compound; case; functional; remark; mean length of the stretching bonds [Å]; Cartesian force constant between the bond's two atoms (along the bond) [eV/Å²]
α-cristobalite SiO2(101) surface with 4.9 single silanol groups per nm²; band of the symmetric C-H stretch of CH3 bonded to C (2 modes per cell) at the reacting site after the step O-H* + Ru(EtCp)(dmpd) → O-Ru(dmpd)* + EtCpH (dmpd = 2,4-dimethylpentadienyl), cell area 1.6 nm²; r²SCAN+rVV10; the product may have lower forms; 1.094; 29.5